[RPBE//rev-vdW-DF2] the reaction Cu(Me-amd)* → Cu* + Me-amd* on Al-terminated θ-CuAl2(001) precovered with 15.7 Al per nm², 1.46 nm² cell, Me-amd: N,N'-dimethylacetamidinate (remark: the clean surface was searched harder than the layer; the clean surface's value is doubtful): ΔΔE_TS (covered − clean, each vs. gas phase) = -0.16 eV
[transition-state theory on RPBE with PBEsol's prefactor] a single Ru adatom at an A step (with a square microfacet), with Ni in every third site of its edge, of Ru(0001) (remark: the same calculation in r2SCAN+rVV10 missed its lab check on barriers; functionals disagree on its spin; the added element's arrangement is assumed): single-path rate of terrace migration by hopping at 25 °C = 1.7 s⁻¹, single-path rate of terrace migration by hopping at 100 °C = 510 s⁻¹, single-path rate of terrace migration by hopping at 250 °C = 340000 s⁻¹, single-path rate of terrace migration by hopping at 400 °C = 1.2e+07 s⁻¹
[rev-vdW-DF2] adsorbed CHCHCHCHCHCCHCH splitting into adsorbed CHCHCCHCH and CHCHCH on the η2-CuAl(001) slab (Al/Cu-terminated, axes b < c < a) (remark: this method missed its lab check; the surface itself rearranges): activation energy (Ea) relative to the adsorbed reactant state = 1.09 eV
[HSE06] near-interface V_Si at SiO2/4H-SiC(1-100), on the 4H-SiC side, 5.6 Å from interface 2, site with 4 C nearest neighbors (remark: one site in one model; this method missed its lab check): -2/-3 CTL referenced to the VBM of amorphous SiO2 = 5.33 eV, (-2/-3) charge transition level below the CBM of amorphous SiO2 = 2.14 eV
[DD-r²SCAN] monoclinic HfO2 [P21/c], N on O's site next to a vacancy of O, on the O site with 4 Hf neighbours at a mean 2.20 Å and the O site with 3 Hf neighbours at a mean 2.08 Å, net spin 0 μB at charge +1 and 1 μB at charge 0: (+/0) thermodynamic transition level above the valence band edge = 4.48 eV, (+/0) thermodynamic transition level below the conduction band edge = 2.10 eV
[r²SCAN+rVV10] (001)-oriented polar orthorhombic Hf0.5Zr0.5O2 (space group Pca2_1) between short-circuited titanium-terminated TiN(111) electrodes, 8 cation planes thick, ordered alloy, rock-salt TiN strained to fit the film, abrupt single-domain model, polarization counted from cubic fluorite, with Nb in place of all the outermost cations and 1/2 O added for each outermost cation at its top interface, polarized toward the top interface, planes counted from the interface that the polarization points away from (remark: not checked against measurements): layer-resolved density of states at EF for cation layer 1 = 0.20 per eV per cation, layer-resolved density of states at EF for cation layer 2 = 0.0096 per eV per cation, layer-resolved density of states at EF for cation layer 3 = 0.0011 per eV per cation, layer-resolved density of states at EF for cation layer 4 = 0.00010 per eV per cation, layer-resolved density of states at EF for cation layer 5 = 0.00015 per eV per cation, layer-resolved density of states at EF for cation layer 6 = 0.0013 per eV per cation
[r²SCAN-D4//ωB97X-D3(BJ)] initial complex formed between RhCl(CO) and SiHCl3 in the gas phase before the oxidative-addition step that yields RhH(SiCl3)Cl(CO), multiplicity = 3 (remark: not checked against measurements): enthalpy minus the summed enthalpies of the isolated reactants, all at 298 K = -46.4 kJ mol⁻¹
[HSE06+D3(BJ)//r²SCAN+rVV10] 2-atom platinum nucleus on the surface of monolayer MoTe2, no reaction with the surface (remark: the same calculation in r2SCAN+rVV10 missed its lab check): energy change on going from the flat-lying to the heaped or upright form = 1.46 eV
[ωB97M-V//ωB97X-D3(BJ)] intermediate of the gas-phase ligand exchange MnCp2 + Al(CH3)3 → Mn(CH3)Cp + Al(CH3)2Cp, sextet, with both the old and the new bonds (remark: not checked against measurements; a ground state's spin is unsure): enthalpy minus the summed enthalpies of the isolated reactants, all at 298 K = -41.5 kJ mol⁻¹
[PBEsol on r²SCAN geometries] interstitially incorporated Zr in amorphous Zr41Si11N48, inserted into the largest voids, then relaxed, average over sites (remark: the same calculation in r2SCAN missed its lab check; a learned potential made the glass; other atoms move most in some hops; some hops don't start from their lowest state; the glass settled further at some sites; single hops understate the barrier to diffusion): lowest single-hop migration barrier = 1.21 eV, E_sol at the TS of the minimum-barrier hop (vs. bulk Zr) = 0.20 eV
[r²SCAN-D4/SMD//B3LYP-D4] the aqueous cleavage of the Si-N bond of Si(NH2)2(OH)-NHSiH3 (a cluster model of silicon nitride) by water, 2 further explicit waters, in pure water, associative path (remark: this method missed its lab check): ΔG(isolated reactants → Si–N cleavage TS4) at 25 °C = 22.9 kJ mol⁻¹, Gibbs free energy of the product complex relative to the separated reactants at 25 °C = -41.5 kJ mol⁻¹
[DD-r²SCAN] bixbyite yttrium oxide, Zr atom occupying an Y lattice site (Zr_Y), Y site with 6 O ligands, mean bond length 2.28 Å, net spin moment 0 μB when the charge is +1 and 1 μB when it is 0, metastable geometry at charge +1 (remark: such values missed their lab check): E_opt (vertical), electron photoionization to the conduction band from charge 0 = 2.32 eV